Simulation summary

compound, case, theory, remark, result
bare monoclinic ZrO2(001), "ordered monolayer of the sulfonic acid C12H26O3S (R-SO3H → RSO3* + H*, R = dodecyl, H* on a surface anion)", r2SCAN+rVV10 on rev-vdW-DF2 geometries, "this kind of calculation missed its lab check; at one density or more, includes a rearrangement of the surface", "surface coverage giving the lowest energy per molecule, out of 2.48 and 3.73 3.73 molecules/nm²"
In-Zn-O in the amorphous phase (In:Zn at. ratio 2:1), "Zn atom (bonded to 5 O at 1.97 to 2.24 Å), undefected host, quenched structure no. 7", LAK on r2SCAN geometries, such values missed their lab check; a learned potential made the glass, ⁶⁷Zn NMR quadrupolar coupling parameter C_Q -9.0 MHz
"Ir(111), with a quarter layer of O in fcc hollows (2×2)", "O atom (bonded to C, and to Ir of the surface) of intact adsorbed Co(CO)3(NO), coverage 0.98 per nm²", r2SCAN+rVV10, "partly dissociated, with a bond stretched by over 18%; at best metastable, as a reacted form is lower", internuclear distance of the oxygen-carbon bond 1.24 angstrom; bond length between adsorbate O and surface Ir 2.23 angstrom; height above the topmost non-hydrogen atom of the adsorbate-free surface 0.9 angstrom
a shorted capacitor of wurtzite Al0.86B0.14N (0001) between Mo(111) electrodes, "8 cation planes thick, ordered alloy with zigzag chains of the rarer cation, bcc Mo strained to fit the film, abrupt single-domain model, at the interface that the polarization points away from", r2SCAN+rVV10, not checked against measurements, height of the first electrode layer above the film's outermost cations 2.26 angstrom; rumpling of the electrode's first atomic plane 0.23 angstrom; Bader charge per unit area of the electrode half nearer the interface 3.83 e/nm²; mean Bader charge q_Bader of the film's outermost N -2.14 e; maximum height of the film's N atoms above its outermost cation plane 0.71 angstrom
"hydroxylated α-Al2O3(0001), with 15.3 bridging OH per nm²", "band of the C-C stretch of CH2 bonded to two C (mixed with the bend of CH bonded to two C and Ru; one mode per cell) at the reacting site after the step Ru(chd)(CO)3 → Ru(chd)(CO)2* + CO (chd = 1,3-cyclohexadiene), 1.4 nm² cell", r2SCAN+rVV10, not checked against measurements; the product may have lower forms, infrared band strength per cell for out-of-plane polarisation 0.0 km/mol
F_i in a-In-Ga-Zn-O (In:Ga:Zn = 5:1:6), -, r2SCAN meta-GGA, a learned potential made the glass; not checked against measurements; a lower hop is often missed; one hop doesn't show how mobile it is, "standard deviation across sites of the lowest single-hop activation energy of F, charge -1 0.50 eV"
hexagonal wurtzite Al0.67Sc0.33N(0001) slab between the Ti-terminated (111) surfaces of two TiN electrodes shorted together, "8 cation planes thick, ordered alloy with zigzag chains of the rarer cation, rock-salt TiN strained to fit the film, abrupt single-domain model, with Al in place of all the outermost cations at its top interface, polarized away from the top interface", r2SCAN+rVV10, the same calculation in HSE06 missed its lab check; the electrode is strained by up to 5.6%, electron barrier Φe at the interface with negative bound polarization charge 0.71 eV; φBn at the interface where P points from the film into the electrode 1.81 eV; hole Schottky barrier height with polarization pointing away from the interface 2.78 eV; Φp (P pointing toward the interface) 1.69 eV
"zinc blende Zn0.67Mg0.33O doped with La on 4.17% of cation sites, charge-compensated by cation vacancies on 2.08% of cation sites", "fully relaxed, single Zn29Mg16La2O48 SQS", DFT-LDA, not checked against measurements, ΔE vs. wurtzite (B4) 35.1 meV per formula unit
single Nb adatom on the Ag(100) surface, -, DFT (PBEsol), the same calculation in r2SCAN+rVV10 missed its lab check on barriers, minimum activation energy for surface diffusion by hopping 0.728 eV; surface exchange barrier 0.508 eV
m-HfO2, "N-Ba pair (N_O–Ba_Hf), charge +2, spin 1/2, on the O site with 3 Hf at a mean 2.08 Å, about C1 symmetry, nucleus: N with 2 O at 1.34 to 1.36 Å, 2 Hf at 2.26 to 2.67 Å and 1 Ba at 2.85 Å, part of the defect and with the most spin", HSE06 hybrid DFT, -, ¹⁴N principal hyperfine coupling constant (smallest in magnitude) 9.48 MHz; ¹⁴N A-tensor eigenvalue of intermediate magnitude 11.1 MHz; principal ¹⁴N hyperfine coupling constant of largest magnitude 127 MHz; core contribution to A_iso(¹⁴N) -38.0 MHz
beta-Si3N4, "Ti-B pair (Ti_Si–B_Si), charge 0, spin 1/2, about Cs symmetry, nucleus: N with 3 Si at 1.74 to 1.75 Å, 2.82 Å from the atom with the most spin, mean of 2 alike", DD-PBE0 on HSE06 geometries, -, ¹⁴N isotropic hyperfine coupling constant 5.76 MHz; ¹⁴N anisotropic hyperfine constant b (A∥ = a + 2b) 4.68 MHz; quadrupolar coupling constant CQ for nitrogen-14 -1.49 MHz; spin density integrated over the atom's Voronoi cell 0.081 electrons
"transfer of one fluorine atom from IrF6* to the surface, leaving IrF5*, on H-modified IrAl(110) (Al/Ir-terminated, 7.8 preadsorbed H/nm²)", slab area 1.02 × 10⁻¹⁴ cm² per cell, harmonic transition-state theory on r2SCAN+rVV10//rev-vdW-DF2, "the same calculation in rev-vdW-DF2 missed its lab check on clean surfaces' barriers; the layer rearranges into a higher form than its reference, and a lower one may exist; may be too fast, as any rise to the separated fragments isn't counted", log10 of the unblocked reaction probability per gas-surface encounter at 300 °C (no blocking by the layer) 0.0
gas-phase dissociation Pt(CO)3(NMe3) → Pt(CO)3 + NMe3, -, B2GP-PLYP-D3(BJ)//ωB97X-D3(BJ), not checked against measurements, BDE(0 K) 0.55 eV
Ni_5 cluster on the clean wurtzite ZnO(10-10) surface, no chemical reaction with the support, DFT (PBEsol), the same calculation in r2SCAN+rVV10 missed its lab check, relative energy of the upright or heaped isomer with respect to the flat-lying isomer -0.46 eV
Si vacancy with added 3 H near the interface of SiO2 on Si(001) (model 2), 2.7 Å from interface 1 on the Si side, HSE06 hybrid DFT, one site in one model, net spin moment of the cell at charge -1 0.00 Bohr magnetons
amorphous SiOCN with 11% H (modelled as Si40O40N18C10H14), "reaction Si-N + HBr → Si-Br + H-N of one molecule with one Si-N bond, at one 1.75 Å bond picked for a low transition state and for a low product, with the attacked Si bonded to 2 O and 2 N, and the leaving N to 3 Si at angles of 125° and 126° to the bond", r2SCAN+rVV10, this method missed its lab check on reaction energies; the glass is a bond-switching model, "Gibbs energy of reaction ΔrG (25 °C, all partial pressures 1 bar) -0.37 eV; Gibbs energy of reaction ΔrG (400 °C, all partial pressures 1 bar) 0.21 eV; Gibbs energy of reaction ΔrG (900 °C, all partial pressures 1 bar) 0.96 eV"
atomic I adsorbed on Co/Si-terminated CoSi(100) precovered with 3.2 Me-amd per nm², "1.56 nm² cell, Me-amd: N,N'-dimethylacetamidinate", rev-vdW-DF2, this method missed its lab check on clean surfaces; the layer has a lower arrangement that the search missed; the clean surface's cell may differ in width, change in E_ads with respect to the pristine surface (positive = less strongly bound) 0.09 eV
In-Ga-O in the amorphous phase (In:Ga at. ratio 2:1), "O atom (bonded to 4 In at 2.14 to 2.29 Å), undefected host, quenched structure no. 6", LAK on r2SCAN geometries, such values missed their lab check; a learned potential made the glass, nuclear quadrupole coupling constant C_Q of ¹⁷O -2.99 MHz
third transition state (TS3) in the mechanism by which HF breaks the Si–Ge bond of Si(GeH3)(OH)2-GeH3 (a cluster representing SiGe) in water, "6 further explicit waters, etchant at 1 mol/L, associative path; at this point: H transfer", ωB97M-V/SMD//B3LYP-D4, -, intrinsic atomic orbital (IAO) charge on the Si center 1.59 e; IAO charge on the leaving Ge -0.19 e
"Ge(111), with one H on each top Ge atom", "ordered monolayer of the alkene C6H12 (Ge-H* + R-CH=CH2 → Ge-CH2CH2R*, R = butyl)", r2SCAN+rVV10 on rev-vdW-DF2 geometries, "not checked against measurements; a small difference, which magnifies errors", grafting energy per additional molecule between grafting densities of 3.61 and 4.81 nm⁻² (negative = favourable) -1.8 eV
luzonite Ga3AlAs4, "substitutional P impurity at the Ga site, ordered compound, μi set to the pure elements", r2SCAN with HSE06 band edges, not checked against measurements, defect formation energy at mid-gap 2.73 eV; most stable charge state with the Fermi level at midgap 1 e
transition state of the gas-phase protolysis Ru(Me-amd)2(CO)2 + N2H4 → Ru(Me-amd)(NH2NH)(CO)2 + HMe-amd, "singlet path; HMe-amd: N,N'-dimethylacetamidine, Me-amd: N,N'-dimethylacetamidinate", ωB97X-D3(BJ), -, breaking Ru–N bond length 2.13 angstrom; Mayer bond order of the breaking Ru–N bond 0.46; breaking H–N bond length 1.37 angstrom; Mayer bond order of the breaking H–N bond 0.50; length of the developing ruthenium–nitrogen bond 2.12 angstrom; Mayer bond order of the incipient Ru···N bond 0.65
a bilayer of SnSSe (Se-Sn-S from the bottom) on HfSe2 sliding from AbC AbC to AbC BcA stacking, "sites lettered from the bottom, anions in capitals, strained to a common lattice", rev-vdW-DF2, not checked against measurements; sensitive to the choice of valence shells, "interlayer binding energy in AbC AbC stacking 18.96 meV/Å²; energy barrier for sliding out of AbC AbC stacking 24.44 meV per unit cell; sliding barrier per area out of AbC AbC stacking 2.011 meV/Å²; Eb for sliding from AbC BcA stacking 7.10 meV per unit cell; peak shear stress τ_max, sliding from the AbC AbC stacking 394 MPa"
zero-bias junction of FE Hf0.5Zr0.5O2(001) (Pca2_1) with Ti-terminated TiN(111) on both sides, "8 cation planes thick, ordered alloy, rock-salt TiN strained to fit the film, abrupt single-domain model, polarization counted from cubic fluorite, polarized from bottom to top, with one added O atom between cation planes 4 and 5 from the bottom, one per 79 Å², neutral cell, planes counted from the interface that the polarization points away from", r2SCAN+rVV10, not checked against measurements; the added atom left the layer that it was put in; the film became distorted at an interface, ΔE_band relative to EF at cation plane no. 7 (defective − defect-free) -0.12 eV; ΔE_band relative to EF at cation plane no. 8 (defective − defect-free) -0.02 eV